When a neutral B interstitial in ZrCu5 in F-43m (24-atom cell) is calculated with DFT-PBEsol, the maximum host-atom displacement Δr_max is 0.504 Å.
When a neutral H interstitial in MgV2O6 in C2/m (27-atom cell) is calculated with DFT-PBEsol, the maximum host-atom displacement Δr_max is 0.187 Å.
When a neutral B vacancy (site 2 of 5) in B5N2P2As in Cm (40-atom cell) is calculated with DFT-PBE, the maximum host-atom displacement Δr_max is 0.223 Å.
When a neutral F interstitial in diamond cubic Si in Fd-3m (32-atom cell) is calculated with DFT-PBE, the maximum host-atom displacement Δr_max is 0.596 Å.